Simulation summary

* [La(C3H3O4)(H2O)8]²⁺(aq), tricapped trigonal prismatic, singlet, ligand bound by 1 carboxyl O, protonated at carboxyl O; ligand, in any protonation state: malonate: ωB97M-V/SMD//B3LYP-D4 with 12 explicit outer waters net IAO charge on the outer-sphere waters 0.40 e
* aqueous [Zr(C6H5O3)(OH)3(H2O)] complex, octahedral, singlet, ligand bound by 1 carbonyl O and 1 phenolic O; ligand, in any protonation state: maltolate: ωB97M-V/SMD//B3LYP-D4 with 12 explicit outer waters net IAO charge on the outer-sphere waters -0.06 e
* Zr(C2H4NO2)2(OH)3⁻ (aq), pentagonal bipyramidal, singlet, ligand bound by 2 amine N and 2 carboxyl O; ligand, in any protonation state: glycinate: ωB97M-V/SMD//B3LYP-D4 with 12 explicit outer waters net IAO charge on the outer-sphere waters -0.43 e
* aqueous [Hf(C2H2O3)(OH)4]²⁻ ion, octahedral, singlet, ligand bound by 1 alcohol O and 1 carboxyl O; ligand, in any protonation state: glycolate: ωB97M-V/SMD//B3LYP-D4 with 12 explicit outer waters net IAO charge on the outer-sphere waters -0.70 e
* [Ni(C6H18N4)(H2O)2]²⁺(aq), octahedral, triplet, ligand bound by 4 amine N; ligand, in any protonation state: triethylenetetramine: ωB97M-V/SMD//B3LYP-D4 with 12 explicit outer waters net IAO charge on the outer-sphere waters 0.24 e
* aqueous [CuF3(H2O)3] complex, geometry: octahedral, multiplicity: 3: ωB97M-V/SMD//B3LYP-D4 with 12 explicit outer waters net IAO charge on the outer-sphere waters 0.27 e
* aqueous [AsO2(C3H2O4)(OH)]²⁻, tetrahedral, singlet, ligand bound by 1 carboxyl O; ligand, in any protonation state: malonate: ωB97M-V/SMD//B3LYP-D4 with 12 explicit outer waters net IAO charge on the outer-sphere waters -0.59 e
* aqueous species Sn(C2HO4)(H2O)3⁺, roughly square pyramidal, singlet, ligand bound by 2 carboxyl O, protonated at carboxyl O; ligand, in any protonation state: oxalate: ωB97M-V/SMD//B3LYP-D4 with 12 explicit outer waters net IAO charge on the outer-sphere waters 0.44 e
* aqueous [As(H2SiO4)(OH)2]⁻, trigonal pyramidal, singlet, ligand bound by 1 O, protonated at O ×2; ligand, in any protonation state: silicate: ωB97M-V/SMD//B3LYP-D4 with 12 explicit outer waters net IAO charge on the outer-sphere waters -0.25 e